DFT results

Within r2SCAN, A15 V<sub>3</sub>Si is found to have a D<sub>calc</sub> of 5.87 g/cm³, an atomisation energy per atom of 5.18 eV/atom and a N(E<sub>F</sub>) of 1.21 per eV per atom. As measured, it has a density of 5.74 g/cm³ (specific gravity). tetragonal BaAu<sub>3</sub>Ge (I4mm) was studied in PBE, where its net magnetization equals 0.00 Bohr magnetons per atom. trigonal Eu<sub>3</sub>MgSi<sub>2</sub>O<sub>8</sub> (P-3) was studied in r2SCAN, where its V/N equals 12.7 Å³/atom. tetragonal BaTe<sub>6</sub> (P4/mmm) was studied in r2SCAN+rVV10, where its D<sub>calc</sub> equals 5.79 g/cm³, its energy relative to the most stable decomposition products equals 219 meV per atom, its atomisation energy per atom equals 2.87 eV/atom and its N(E<sub>F</sub>) equals 0.42 per eV per atom. LaCoC (P42/mmc) was studied in r2SCAN, where its D<sub>calc</sub> equals 6.61 g/cm³, its atomisation energy per atom equals 5.63 eV/atom and its N(E<sub>F</sub>) equals 0.47 per eV per atom. Within r2SCAN, from the optical spectrum, trigonal Y<sub>3</sub>TcRu<sub>2</sub> (P-3m1) is found to have a Drude plasma energy ħω_p of 6.00 eV. Within r2SCAN+rVV10, orthorhombic ordered Sn<sub>0.5</sub>Ge<sub>0.5</sub>Se (Pmc2<sub>1</sub>) is found to have a V/N of 25.3 Å³/atom. Within r2SCAN, cubic Er<sub>7</sub>Tl (Fm-3m) (remark: 4f levels left out) is found to have a computed band-gap energy of 0.00 eV.